clean (0001) surface of ruthenium, reaction Ru(dmpd)2 → C14H21Ru* + H* (by C-H scission; Ru(dmpd)2 = bis(2,4-dimethylpentadienyl)ruthenium) at a full inhibitor layer of acetylacetone (enol) (bound by Hacac → C5H7O2* + ½ H2; 2.5 per nm²), 10 Pa gas pressure, 1.57 nm² cell | transition-state theory on r2SCAN+rVV10 (remark: not checked against measurements; an unconfirmed saddle; assumes that the H is carried off; the inhibitors move aside, over an unknown barrier; with estimated vibrations) | common logarithm of the net per-site reaction rate in s⁻¹ at 150 °C, competition from other reactions ignored: -6.4 | common logarithm of the net per-site reaction rate in s⁻¹ at 250 °C, competition from other reactions ignored: -5.7 | common logarithm of the net per-site reaction rate in s⁻¹ at 350 °C, competition from other reactions ignored: -5.2